HfTi3Mo2C4N2 (C2) was studied in MACE-MPA-0 (machine-learned potential) (remark: doubtful: the cell and its end members may not have kept one structure), where its ΔH_mix relative to Hf2MoC2N (Imm2) and Ti2MoC2N (Imm2) equals 12.52 meV atom⁻¹.
Within DFT (r2SCAN), Hf3TiMo2C4N2 (C2) (remark: doubtful: the cell and its end members may not have kept one structure) is found to have a ΔH_mix relative to Hf2MoC2N (Imm2) and Ti2MoC2N (Imm2) of 2.277 meV atom⁻¹.